When a shorted metal-ferroelectric-metal structure of Pca2_1 ZrO2(001) with Cr(110) as top and bottom electrodes (8 cation planes thick, bcc Cr strained to fit the film, abrupt single-domain model, polarization counted from cubic fluorite, at the interface that the polarization points away from) is calculated with r2SCAN+rVV10 (remark: not checked against measurements), the areal density of contacts between oxygen in the film and chromium in the electrode is 23.8 per nm², the shortest contact distance between film O and electrode Cr atoms is 1.89 Å, the mean interfacial bond length between film O and electrode Cr is 2.02 Å, the areal density of contacts between zirconium in the film and chromium in the electrode is 32.5 per nm², the shortest contact distance between film Zr and electrode Cr atoms is 2.85 Å and the mean interfacial bond length between film Zr and electrode Cr is 3.24 Å.